Simulation summary

amorphous InGaZnO_x (In/Ga/Zn molar ratio 2/2/1), Ga atom (neighbours O at 1.88, 1.88, 1.88, 2.05 and 2.10 Å; nearest metal Zn at 2.95 Å), defect-free, quenched sample 2 by r2SCAN ΔSCF (remark: not checked against measurements; a learned potential made the glass) => Ga 2p core-level binding energy shift relative to the Ga average in the defect-free film 0.05 eV
a-InGaO (In:Ga = 2:1), Ga atom (neighbours O at 1.87, 1.89, 1.95 and 1.98 Å; H at 1.93 Å; nearest metal In at 3.03 Å; 1.93 Å from the defect) at an O vacancy holding one H (charge -1; as H on metal; the missing O was bonded to 3 In and 1 Ga; nearest metals In at 1.7 Å, Ga at 2.2 Å, In at 2.2 Å, Ga at 2.5 Å and Ga at 3.5 Å) by LAK ΔSCF on r2SCAN geometries (remark: not checked against measurements; a learned potential made the glass; metals trap two of the electrons, and in HSE06 such forms are almost never as stable as charge +1; without the cell's charged background, about 0.2 eV higher per unit of positive charge) => Ga 2p core-level binding energy shift relative to the Ga average in the defect-free film 0.16 eV
amorphous form of InGaZnO$_4$, Ga atom (neighbours O at 1.79, 1.85, 1.88 and 1.92 Å; nearest metal Ga at 3.09 Å; 2.33 Å from the defect) at interstitial H (charge +1; as a hydroxyl; nearest metals Zn at 2.2 Å, Ga at 2.3 Å, In at 2.4 Å, In at 2.6 Å and Zn at 2.7 Å) by LAK ΔSCF on r2SCAN geometries (remark: not checked against measurements; a learned potential made the glass; without the cell's charged background, about 0.2 eV higher per unit of positive charge) => Ga 2p core-level binding energy shift relative to the Ga average in the defect-free film 0.64 eV
a-SiO$_2$-coated a-InGaZnO$_4$, Ga atom (bonded to 4 O at 1.84 to 1.90 Å; 2.0 Å into the amorphous InGaZnO4 from the interface) in a stack by PBEsol ΔSCF on HSE06 geometries (remark: atoms' shifts narrowly missed their lab check; one small model of the interface) => Ga 2p binding energy shift relative to the average inside the amorphous InGaZnO$_4$ -0.17 eV, initial-state contribution to the Ga 2p core-level shift relative to the mean line inside the amorphous InGaZnO$_4$ -0.22 eV, Ga 2p binding-energy shift due to final-state effects (reference: average line inside the amorphous InGaZnO$_4$ film) 0.05 eV
amorphous InGaZnO_x (In/Ga/Zn molar ratio 5/1/6), Ga atom (neighbours O at 1.89, 1.92, 1.92, 1.98 and 1.99 Å; nearest metal Ga at 3.03 Å), defect-free, quenched sample 3 by HSE06 ΔSCF on r2SCAN geometries (remark: not checked against measurements; a learned potential made the glass) => Ga 2p core-level binding energy shift relative to the Ga average in the defect-free film 0.05 eV
amorphous InGaZnO_x (In/Ga/Zn molar ratio 1/2/1), Ga atom (neighbours O at 1.79, 1.87, 1.89 and 2.01 Å; nearest metal Zn at 2.77 Å; 2.5 Å from the defect) at an O vacancy (charge +2; the missing O was bonded to 3 Ga; nearest metals Ga at 2.5 Å, Ga at 2.7 Å, Ga at 3.3 Å, Zn at 3.3 Å and Zn at 3.4 Å) by HSE06 ΔSCF on r2SCAN geometries (remark: not checked against measurements; a learned potential made the glass; includes a lasting rearrangement of the glass; without the cell's charged background, about 0.2 eV higher per unit of positive charge) => Ga 2p core-level binding energy shift relative to the Ga average in the defect-free film 1.01 eV
amorphous InGaZnO_x (In/Ga/Zn molar ratio 4/2/3), Ga atom (neighbours O at 1.86, 1.87 and 1.88 Å; H at 1.56 Å; nearest metal In at 3.07 Å; 1.56 Å from the defect) at an O vacancy holding two H (charge 0; as two H on metals; the missing O was bonded to 2 In and 2 Ga; nearest metals Ga at 1.7 Å, Ga at 2.2 Å, In at 2.4 Å, In at 2.4 Å and Zn at 3.6 Å) by HSE06 ΔSCF on r2SCAN geometries (remark: not checked against measurements; a learned potential made the glass) => Ga 2p core-level binding energy shift relative to the Ga average in the defect-free film 0.10 eV
monoclinic gallium oxide, V$_{\mathrm{O}}$–V$_{\mathrm{O}}$ center, charge 0, on the O site with 3 Ga at 1.84 to 1.94 Å, atom: Ga with 5 O at 1.89 to 2.03 Å, 2.1 Å from the defect by PBEsol ΔSCF on r2SCAN geometries (remark: such values missed their lab check, which had only other elements) => Ga 2p BE shift referenced to the same crystallographic site in the pristine host 0.15 eV, Ga 2p binding energy minus its site-averaged value in the defect-free lattice 0.09 eV
a-GaZnO (Ga:Zn = 1:1), Ga atom (with a share of the trapped electrons; neighbours O at 1.82, 1.88 and 1.91 Å; nearest metal Zn at 2.57 Å; 1.77 Å from the defect) at an O vacancy (charge 0; the missing O was bonded to 2 Ga and 2 Zn; nearest metals Zn at 1.7 Å, Ga at 1.8 Å, Ga at 1.8 Å, Zn at 2.6 Å and Zn at 3.1 Å) by LAK ΔSCF on r2SCAN geometries (remark: not checked against measurements; a learned potential made the glass) => Ga 2p core-level binding energy shift relative to the Ga average in the defect-free film -0.47 eV
amorphous Al2O3 on amorphous In3GaZn2O8, Ga atom (bonded to 5 O at 1.85 to 2.01 Å; 1.9 Å from the defect's centre; 0.8 Å into the amorphous In3GaZn2O8 from the interface) at an O vacancy (charge +2; 0.1 Å into the amorphous In3GaZn2O8 from the interface) in a stack by PBEsol ΔSCF on HSE06 geometries (remark: atoms' shifts narrowly missed their lab check; one small model of the interface; includes a wider rearrangement of the stack; atoms move off their sites) => Ga 2p BE shift vs. the same atom without the defect 0.44 eV, ΔE$_B$^initial(Ga 2p) vs. the same atom without the defect 0.41 eV, final-state (screening) contribution to the Ga 2p binding energy shift relative to the same atom in the defect-free structure 0.03 eV
a-GaZnO (Ga:Zn = 2:1), Ga atom (neighbours O at 1.82, 1.87, 1.88 and 2.26 Å; H at 1.79 Å; nearest metal Zn at 2.90 Å; 1.76 Å from the defect) at an O vacancy holding one H (charge +1; as H on metal; the missing O was bonded to 3 Ga; nearest metals Ga at 1.8 Å, Ga at 2.0 Å, Ga at 2.3 Å, Zn at 3.2 Å and Ga at 3.3 Å) by HSE06 ΔSCF on r2SCAN geometries (remark: not checked against measurements; a learned potential made the glass; without the cell's charged background, about 0.2 eV higher per unit of positive charge) => Ga 2p core-level binding energy shift relative to the Ga average in the defect-free film 0.11 eV
a-GaZnO (Ga:Zn = 5:1), Ga atom (with a share of the trapped electrons; neighbours O at 1.91, 1.91 and 1.92 Å; nearest metal Ga at 2.48 Å; 2.0 Å from the defect) at an O vacancy holding one H (charge -1; as H on metal; the missing O was bonded to 3 Ga; nearest metals Ga at 1.3 Å, Ga at 2.0 Å, Ga at 2.4 Å, Ga at 3.0 Å and Ga at 3.5 Å) by HSE06 ΔSCF on r2SCAN geometries (remark: not checked against measurements; a learned potential made the glass; metals trap two of the electrons, and in HSE06 such forms are almost never as stable as charge +1; without the cell's charged background, about 0.2 eV higher per unit of positive charge) => Ga 2p core-level binding energy shift relative to the Ga average in the defect-free film -0.73 eV
gallium arsenide, point defect Ga$_{\mathrm{i}}$, charge +1, atom: Ga with 4 Ga at 2.64 Å and 6 As at 2.88 Å, part of the defect by PBEsol ΔSCF on r2SCAN geometries (remark: such values missed their lab check, which had only other elements; one k-point can split like atoms by about 0.3 eV) => binding-energy shift of the Ga 2p photoemission peak from its position in the defect-free material 0.08 eV
amorphous InGaZnO_x (In/Ga/Zn molar ratio 2/1/2), Ga atom (neighbours O at 1.85, 1.86 and 1.87 Å; H at 1.67 Å; nearest metal Zn at 3.08 Å; 1.67 Å from the defect) at an O vacancy holding one H (charge -1; as H on metal; the missing O was bonded to 2 Ga and 1 Zn; nearest metals Zn at 1.7 Å, Ga at 1.8 Å, Ga at 2.6 Å, Zn at 2.9 Å and In at 3.2 Å) by r2SCAN ΔSCF (remark: not checked against measurements; a learned potential made the glass; it may ionize in a larger cell; metals trap two of the electrons, and in HSE06 such forms are almost never as stable as charge +1; includes a lasting rearrangement of the glass; without the cell's charged background, about 0.2 eV higher per unit of positive charge) => Ga 2p core-level binding energy shift relative to the Ga average in the defect-free film 0.20 eV
a-InGaO (In:Ga = 1:5), Ga atom (with a share of the trapped electrons; neighbours O at 1.88, 1.97 and 2.02 Å; H at 1.71 Å; nearest metal In at 2.59 Å; 1.71 Å from the defect) at an O vacancy holding one H (charge -1; as H on metal; the missing O was bonded to 3 Ga; nearest metals Ga at 1.8 Å, Ga at 1.9 Å, Ga at 2.2 Å, Ga at 3.3 Å and Ga at 3.9 Å) by LAK ΔSCF on r2SCAN geometries (remark: not checked against measurements; a learned potential made the glass; metals trap two of the electrons, and in HSE06 such forms are almost never as stable as charge +1; without the cell's charged background, about 0.2 eV higher per unit of positive charge) => Ga 2p core-level binding energy shift relative to the Ga average in the defect-free film -0.55 eV
a-HfO$_2$-coated a-InGaZn$_4$O$_7$, Ga atom (bonded to 4 O at 1.83 to 1.89 Å; 0.5 Å into the amorphous InGaZn4O7 from the interface) in a stack by HSE06 ΔSCF (remark: atoms' shifts narrowly missed their lab check; one small model of the interface) => Ga 2p binding energy shift relative to the average inside the amorphous InGaZn$_4$O$_7$ -0.24 eV
alpha-alumina, Ga$_{\mathrm{Al}}$–V$_{\mathrm{Al}}$ center, charge -3, atom: Ga with 6 O at 1.80 to 2.18 Å, part of the defect by r2SCAN ΔSCF (remark: such values missed their lab check, which had only other elements) => Ga 2p core-level binding energy shift relative to substitutional Ga on the Al site in charge state 0 -1.12 eV, initial-state component of the Ga 2p XPS chemical shift, referenced to gallium substituting for aluminum in the 0 charge state -1.14 eV, final-state component of the Ga 2p CLS (vs. Ga_Al with q = 0) 0.02 eV
SiO$_2$ on polar GaN surfaces, Ga atom (bonded to 3 N at 1.97 to 2.10 Å and 1 Ga at 2.67 Å; 1.8 Å from the defect's centre; 5.8 Å into the GaN from the interface at the Ga face (0001) of GaN) at an N vacancy (charge -1; 5.9 Å into the GaN from the interface at the N face (000-1) of GaN) in a stack by PBEsol ΔSCF on HSE06 geometries (remark: atoms' shifts narrowly missed their lab check; one small model of the interface) => Ga 2p BE shift vs. the same atom without the defect -0.76 eV, ΔE$_B$^initial(Ga 2p) vs. the same atom without the defect -0.27 eV, final-state (screening) contribution to the Ga 2p binding energy shift relative to the same atom in the defect-free structure -0.49 eV
amorphous In-Ga-Zn oxide (In:Ga:Zn = 2:1:1), Ga atom (neighbours O at 1.89, 1.92, 1.99 and 2.08 Å; H at 1.58 Å; nearest metal Zn at 2.88 Å; 1.58 Å from the defect) at an O vacancy holding two H (charge 0; as two H on metals; the missing O was bonded to 2 Ga and 1 Zn; nearest metals Ga at 1.9 Å, Zn at 1.9 Å, Ga at 2.2 Å, Ga at 2.8 Å and In at 3.6 Å) by HSE06 ΔSCF on r2SCAN geometries (remark: not checked against measurements; a learned potential made the glass; includes a lasting rearrangement of the glass) => Ga 2p core-level binding energy shift relative to the Ga average in the defect-free film -0.31 eV
amorphous InGaZnO_x (In/Ga/Zn molar ratio 3/2/1), Ga atom (neighbours O at 1.82, 1.85, 1.87 and 1.88 Å; nearest metal In at 3.04 Å), defect-free, quenched sample 1 by r2SCAN ΔSCF (remark: not checked against measurements; a learned potential made the glass) => Ga 2p core-level binding energy shift relative to the Ga average in the defect-free film -0.02 eV
a-InGaO (In:Ga = 1:1), Ga atom (neighbours O at 1.87, 1.90, 1.94 and 1.99 Å; H at 1.69 Å; nearest metal In at 3.10 Å; 1.69 Å from the defect) at interstitial H (charge -1; as H on metal; nearest metals Ga at 1.7 Å, In at 2.0 Å, In at 2.7 Å, Ga at 3.0 Å and In at 3.6 Å) by LAK ΔSCF on r2SCAN geometries (remark: not checked against measurements; a learned potential made the glass; usually not the lowest form at this charge; without the cell's charged background, about 0.2 eV higher per unit of positive charge) => Ga 2p core-level binding energy shift relative to the Ga average in the defect-free film -0.60 eV
a-HfO$_2$-coated a-InGa$_3$Zn$_2$O$_8$, Ga atom (bonded to 3 O at 1.82 to 1.86 Å and 1 N at 1.91 Å; bonded to the added N; 6.6 Å into the amorphous InGa3Zn2O8 from the interface) at an O vacancy with added N (charge 0; spin moment 1 μB; 6.4 Å into the amorphous InGa3Zn2O8 from the interface) in a stack by HSE06 ΔSCF (remark: atoms' shifts narrowly missed their lab check; one small model of the interface; the mean of any spin-split line) => Ga 2p chemical shift from the average binding energy in the bulk-like region of the amorphous InGa$_3$Zn$_2$O$_8$ in the absence of the defect -0.20 eV
α-quartz silica (P3$_2$21, No. 154), Ga$_{\mathrm{Si}}$–S$_{\mathrm{O}}$ center, charge -1, atom: Ga with 3 O at 1.80 to 1.82 Å and 1 S at 2.20 Å, part of the defect by HSE06 ΔSCF on r2SCAN geometries (remark: such values missed their lab check, which had only other elements) => Ga 2p core-level binding energy shift relative to substitutional Ga on the Si site in charge state -1 0.00 eV
a-GaZnO (Ga:Zn = 1:5), Ga atom (with a share of the trapped electrons; neighbours O at 1.90, 1.93 and 1.97 Å; nearest metal Zn at 2.41 Å; 2.93 Å from the defect) at an O vacancy holding one H (charge -1; as H on metal; the missing O was bonded to 1 Ga and 2 Zn; nearest metals Zn at 1.8 Å, Zn at 2.1 Å, Zn at 2.7 Å, Zn at 2.7 Å and Ga at 2.9 Å) by HSE06 ΔSCF on r2SCAN geometries (remark: not checked against measurements; a learned potential made the glass; metals trap two of the electrons, and in HSE06 such forms are almost never as stable as charge +1; without the cell's charged background, about 0.2 eV higher per unit of positive charge) => Ga 2p core-level binding energy shift relative to the Ga average in the defect-free film -0.43 eV
fully strained Al$_{0.25}$Ga$_{0.75}$N on (0001) GaN, Ga atom (bonded to 3 N at 1.93 to 1.94 Å; 2.0 Å from the defect's centre; 1.6 Å into the GaN from the interface at the N face (000-1) of GaN) at an N vacancy (charge +1; 0.9 Å into the GaN from the interface at the N face (000-1) of GaN) in a stack by HSE06 ΔSCF (remark: atoms' shifts narrowly missed their lab check; one small model of the interface; the alloy is an ordered stand-in) => Ga 2p BE shift vs. the same atom without the defect 0.56 eV
amorphous InGaZnO_x (In/Ga/Zn molar ratio 1/3/2), Ga atom (with a share of the trapped electrons; neighbours O at 1.83, 1.88 and 1.95 Å; nearest metal Ga at 2.87 Å; 1.61 Å from the defect) at an O vacancy (charge 0; the missing O was bonded to 2 Ga and 1 Zn; nearest metals Ga at 1.6 Å, Ga at 1.7 Å, Zn at 1.8 Å, Ga at 3.7 Å and Zn at 3.9 Å) by LAK ΔSCF on r2SCAN geometries (remark: not checked against measurements; a learned potential made the glass) => Ga 2p core-level binding energy shift relative to the Ga average in the defect-free film -0.39 eV
amorphous InGaZnO_x (In/Ga/Zn molar ratio 3/1/2), Ga atom (neighbours O at 1.83, 1.84, 1.88 and 1.96 Å; nearest metal Zn at 2.91 Å; 2.88 Å from the defect) at interstitial H (charge +1; as a hydroxyl; nearest metals In at 2.6 Å, In at 2.7 Å, Ga at 2.9 Å, In at 3.0 Å and Ga at 3.1 Å) by LAK ΔSCF on r2SCAN geometries (remark: not checked against measurements; a learned potential made the glass; without the cell's charged background, about 0.2 eV higher per unit of positive charge) => Ga 2p core-level binding energy shift relative to the Ga average in the defect-free film 0.11 eV
wurtzite GaN (P63mc), Sn on Ga's site next to a vacancy of N, charge +2, atom: Ga with 3 N at 1.89 to 1.90 Å, 2.1 Å from the defect by r2SCAN ΔSCF (remark: such values missed their lab check, which had only other elements) => binding-energy shift of the Ga 2p photoemission peak from its position in the defect-free material 1.26 eV, initial-state contribution to the Ga 2p core-level shift relative to the perfect crystal 1.55 eV, final-state term of the Ga 2p CLS (referenced to the defect-free bulk) -0.29 eV
amorphous InGaZnO_x (In/Ga/Zn molar ratio 1/1/2), Ga atom (neighbours O at 1.85, 1.86 and 1.88 Å; H at 1.70 Å; nearest metal Ga at 3.14 Å; 1.7 Å from the defect) at an O vacancy holding one H (charge +1; as H on metal; the missing O was bonded to 2 Ga and 1 Zn; nearest metals Ga at 1.8 Å, Ga at 2.1 Å, Ga at 3.2 Å, Zn at 3.4 Å and Zn at 3.4 Å) by LAK ΔSCF on r2SCAN geometries (remark: not checked against measurements; a learned potential made the glass; includes a lasting rearrangement of the glass; without the cell's charged background, about 0.2 eV higher per unit of positive charge) => Ga 2p core-level binding energy shift relative to the Ga average in the defect-free film 0.60 eV
amorphous Al$_2$O$_3$ on ($\bar{2}$01) β-Ga$_2$O$_3$, Ga atom (bonded to 4 O at 1.77 to 2.08 Å; 5.0 Å from the defect's centre; 0.1 Å into the β-Ga2O3 from the interface) at an O vacancy with added H (charge +3; 4.6 Å into the β-Ga2O3 from the interface) in a stack by r2SCAN ΔSCF on HSE06 geometries (remark: atoms' shifts narrowly missed their lab check; one small model of the interface; the glass has partly ordered; includes a wider rearrangement of the stack; atoms move off their sites; the passivant doesn't stay bonded at the defect) => Ga 2p BE shift vs. the same atom without the defect 1.31 eV
amorphous Al2O3 on amorphous InGa3Zn2O8, Ga atom (bonded to 4 O at 1.85 to 2.00 Å; 1.8 Å from the defect's centre; 0.8 Å into the amorphous Al2O3 from the interface) at an O vacancy with added 2 H (charge +4; 0.7 Å into the amorphous InGa3Zn2O8 from the interface) in a stack by PBEsol ΔSCF on HSE06 geometries (remark: atoms' shifts narrowly missed their lab check; one small model of the interface; includes a wider rearrangement of the stack; the passivant doesn't stay bonded at the defect; includes this model's interface dipole) => Ga 2p chemical shift from the average binding energy in the bulk-like region of the amorphous InGa$_3$Zn$_2$O$_8$ in the absence of the defect 1.48 eV, initial-state Ga 2p CLS vs. the mean line of the defect-free a-InGa$_3$Zn$_2$O$_8$ interior 1.39 eV, final-state contribution to the Ga 2p core-level shift relative to the mean line inside defect-free amorphous InGa$_3$Zn$_2$O$_8$ 0.09 eV
amorphous Al2O3 on amorphous InGaZnO4, Ga atom (bonded to 4 O at 1.86 to 1.93 Å and 1 F at 1.91 Å; bonded to the added F; 0.8 Å into the amorphous InGaZnO4 from the interface) at an O vacancy with added F (charge +1; 2.3 Å into the amorphous InGaZnO4 from the interface) in a stack by HSE06 ΔSCF (remark: atoms' shifts narrowly missed their lab check; one small model of the interface) => Ga 2p chemical shift from the average binding energy in the bulk-like region of the amorphous InGaZnO$_4$ in the absence of the defect 0.53 eV